Formula; System; Functional; Remark; Result
reaction H2O* + O* → 2 OH* on Si-terminated HfSi(210) (axes b < c < a); -; rev-vdW-DF2; not checked against measurements; reaction energy (each species adsorbed separately) 0.20 eV
Rh(PF3)2* dissociation into Rh(PF3)* and PF3* on Rh(100); -; optB88-vdW//rev-vdW-DF2; "this method puts whole depositions too far uphill; a ligand is bound by another atom than usual"; reaction energy (each species adsorbed separately) -0.14 eV
*CH3C(CH3)C(CH3)CH3 → *CH3C(CH2)C(CH3)CH3 + *H on the Al/Ru-terminated RuAl(110) facet; -; r2SCAN+rVV10//rev-vdW-DF2; "not checked against measurements; the slab's lower magnetic state isn't used"; reaction energy (each species adsorbed separately) -0.74 eV
reaction Ir(C2H4)2(Cp)* + O* → Ir(cyclo[CCHCHCHCH])(C2H4)2* + OH* on Ir(100); -; optB88-vdW//rev-vdW-DF2; "this method puts whole depositions too far uphill; an adsorbate's ring lies on the surface, and has nearly left its metal"; reaction energy (each species adsorbed separately) -3.36 eV
reaction C2H2* → 2 CH* on Al/Cu-terminated η2-CuAl(001) (axes b < c < a); -; RPBE//rev-vdW-DF2; not checked against measurements; reaction energy (each species adsorbed separately) 0.42 eV
scission of Al(C2H5)Cl* into AlCl* and C2H5* on Al-terminated ZrAl3 (110) in the D0₂₃ (ZrAl3-type) structure; -; optB88-vdW//rev-vdW-DF2; this method puts whole depositions too far uphill; reaction energy (each species adsorbed separately) 0.40 eV
organosilicate glass (SiCOH) with one methyl group to each Si (modelled as Si22C22O33H66); reaction Si-O + CH3OH → Si-OCH3 + H-O of one molecule with one Si-O bond, at one 1.64 Å bond picked for a low transition state, with the attacked Si bonded to 3 O and 1 C, and the leaving O to 2 Si at an angle of 127° to the bond; rev-vdW-DF2 on r2SCAN+rVV10 geometries; "the same calculation in r2SCAN+rVV10 missed its lab check on reaction energies; the glass is a bond-switching model"; reaction energy (from the free gas and the empty glass, negative if favourable) -0.21 eV
NH2/NH-terminated β-Si3N4(0001) (6.0 and 6.0 nm⁻², respectively); "reaction N-GaMe2* + NH3 + NH3 → N-GaMe(NH2)* + CH4 + NH3 (co-reactant's ligand exchange; following N-H* + GaMe3 → N-GaMe2* + CH4; the grafted Ga is bonded to one N and one NH2 of the surface), 1.50 nm² supercell"; rev-vdW-DF2//r2SCAN+rVV10; "not checked against measurements; other bonds change too"; "reaction energy (from the separated reactants to the separated products) -0.61 eV; desorption energy of both gaseous products 0.37 eV"
CH3OH(a) → CH3O(a) + H(a) on Ru(0001) precovered with 1.3 1,5-COD/nm²; 1.59 nm² cell, cod: 1,5-cyclooctadiene; r2SCAN+rVV10//rev-vdW-DF2; not checked against measurements; reaction energy (each species adsorbed separately) -0.79 eV
the reaction Ta(CH3O)5(NH3)* → Ta(CH3O)4(NH3)* + CH3O* on N-terminated ε-TaN(10-11); -; rev-vdW-DF2; this method puts whole depositions too far uphill; reaction energy (each species adsorbed separately) -1.65 eV
I loss from cyclo[C(CH2CH3)(SiI2)CHCHCHCH]* to the surface, giving cyclo[C(CH2CH3)(SiI)CHCHCHCH]* + I*, on Co/Si-terminated CoSi2(110); -; rev-vdW-DF2; not checked against measurements; reaction energy (each species adsorbed separately) -0.26 eV
the reaction AlH(CH3)2* → AlH(CH3)* + CH3* on Al/Ni-terminated NiAl(110) precovered with 2.4 (Cp) per nm²; 1.64 nm² cell; RPBE//rev-vdW-DF2; "this method puts whole depositions too far uphill; the layer rearranges into a higher form than its reference, and a lower one may exist; the search may have missed a lower arrangement of the layer"; reaction energy (each species adsorbed separately) 0.40 eV
Ge(111), with one H on each top Ge atom; etch step (*Ge)GeHCl2 + H(g) → *Ge• + GeH2Cl2(g) (H• breaking the last Ge-Ge back bond), 1.25 nm² cell; RPBE//r2SCAN+rVV10; "not checked against measurements; its electronic state is in doubt"; reaction energy (from the separated reactants to the separated products) -1.71 eV
HCl* → Cl* + H*, RhAl(110), Al/Rh-terminated, 6.9 Cl·nm⁻² pre-adsorbed; surface cell area 1.01 nm²; r2SCAN+rVV10//rev-vdW-DF2; "not checked against measurements; an adsorbed state may be short-lived"; reaction energy (each species adsorbed separately) -0.86 eV
CH2* → CH* + H* on Al/Cu-terminated θ-CuAl2(101); -; optB88-vdW//rev-vdW-DF2; not checked against measurements; reaction energy (each species adsorbed separately) 0.29 eV
amorphous Na2Si2O5 network; reaction Na-O + NH3 → Na-NH2 + H-O of one molecule with one Na-O bond, one representative site: d(Na–O) = 2.33 Å, attacked Na neighbors 5 O, leaving O neighbors 1 Si + 3 Na, ∠Na–O–X = 94°, 101°, 113° from this bond; r2SCAN+rVV10; "this method missed its lab check on reaction energies; a learned potential made the glass; other bonds change too; the search is unsure in glasses with a metal; the attacked bond doesn't fully break"; reaction energy (from the free gas and the empty glass, negative if favourable) 1.63 eV